Crystal; Case; Method; Remark; Result
(CH3)2NNH2(a) → N(CH3)2(a) + NH2(a) on Ir(111) precovered with 2.9 × 10¹⁴ CH2CHCH2/cm²; supercell area of 1.03 nm²; RPBE//rev-vdW-DF2; "the layer rearranges into a higher form than its reference, and a lower one may exist; the reactant is unbound in this method, so this means little"; barrier height from the adsorbed reactant to the transition state 0.40 eV
CH3CH2OH(ads) → CH2CH2OH(ads) + H(ads) on Rh(111) at a PF3 precoverage of 3.0 nm⁻²; supercell area of 1.01 nm²; optB88-vdW//rev-vdW-DF2; the same calculation in rev-vdW-DF2 missed its lab check on clean surfaces' barriers; "barrier height from the adsorbed reactant to the transition state 0.74 eV; reverse barrier referenced to the products adsorbed separately 0.67 eV; transition-state destabilization relative to the clean surface, both energies referenced to the gas (positive = less stable) -0.17 eV"